- 4H-silicon carbide (space group P6_3mc), tin on the carbon site (Sn_C), 4H polytype, hexagonal (h) C site, neutral: hybrid DFT (HSE06) (remark: from a small supercell, whose images affect the defect strongly) d_Sn–Si (3 nearest Si) 2.26 Å, stretching force constant between tin and each of its 3 nearest silicon atoms 19.7 eV/Å², interatomic distance r(Sn–Si) to the 4th closest Si atom 2.28 Å, spring constant along the line from tin to the 4th closest silicon atom 17.8 eV/Å²